DFT results

Task: estimate the PBE+D3(BJ) result for CdI2-type silicon(IV) sulfide.
Answer: E − E(Ibam) 21.62 meV atom⁻¹

Task: estimate the DFT (PBEsol) result for ZnSiO3 in Ibam (started as C2/c).
Answer: E − E(Ibam) -0.010 meV atom⁻¹

Q: What does PET-OMat-S (machine-learned potential) give for trigonal silicon(IV) selenide (SiSe2) in P-3m1 (remark: doubtful: it includes the strain energy of another functional's geometry)?
A: The E − E(Ibam) is 123.2 meV atom⁻¹.